PBEsol predicts that Ag2CdSiSSe3(010) in Cm, #8 (8.2 Å thick) has an ionization energy of 5.76 eV.
BEEF-vdW gives TiNb2N3(11-20) in P-6m2, #187 (8.7 Å thick) a work function Φ of 4.21 eV.
BEEF-vdW predicts that neutral antisite Cu on the Al sublattice (Cu_Al) (next to 3 Cu) in Y3CuAl3 in P-1, #2 (28-atom simulation cell) has an electronic density of states near the Fermi level (within about 0.4 eV) of 0.886 states/eV per atom.
rev-vdW-DF2 predicts that a freestanding sheet of InSbS4 in P2/m, #10 (2-layer slab) has a conduction band minimum below the vacuum level of 6.27 eV.
PBEsol gives a (110) film of PdAl2 (about 15 Å thick, with Ga for the outermost Al) an electronic density of states near the Fermi level (within about 0.2 eV) of 0.402 states/eV per atom.
r2SCAN predicts that neutral antisite Hf on the Ti sublattice (Hf_Ti) (site 1 of 3) in HfTi3Pd2 in P4mm, #99 (24-atom supercell, elemental reference states) has a formation energy E_f of 0.06 eV.
PBEsol gives In2Al2NP3(11-20) in P3m1, #156 (7.7 Å thick) a conduction band minimum below the vacuum level of 4.28 eV.
PBEsol gives a (100) thin film of Co3Pt4Ni2 (thickness t ≈ 8 Å (ordered-cell indices), Pd substitution at the outermost Pt sites) an electronic density of states near the Fermi level (within about 0.2 eV) of 1.184 states/eV per atom, a spin polarisation in the vicinity of the Fermi level of -63.18 % and a largest atomic spin magnetic moment of 2.039 μB.